Computed values

crystal, symmetry, system, theory, remark, magnetic moment per atom [Bohr magnetons per atom]
In2RuAlO6, R-3, on the lattice of Bi2RuAlO6, HSE, -, 0.1
trigonal V3MnGa2C2, #156, -, GGA-PBEsol, -, 0.2
rhombohedral CoAu6, #166, -, GGA-PBEsol, -, 0.3
monoclinic Zr2Ti2CrN5, #8, parallel magnetic moments, GGA-PBEsol, -, 0.2
Rh2CoPtAl4, R-3m, -2% biaxial strain in the (0001) plane, HISS, -, 0.2
tetragonal MnRu5Si4, #123, -, HSE, not the ground state, 0.4
Sr2Co3Sb4, P-4m2, -, HSE, doubtful, 0.6
Nb3Mn5Co3Zn, P3m1, -, optB88-vdW, -, 0.1